{"formula": "YInAl10N12", "sg": "P-1, No. 2", "xc": "BLYP", "remark": "doubtful: it includes the strain energy of another functional's geometry", "enthalpy of mixing ΔH_mix from the C2/m end members YAl5N6 and InAl5N6 [meV atom⁻¹]": -6.028}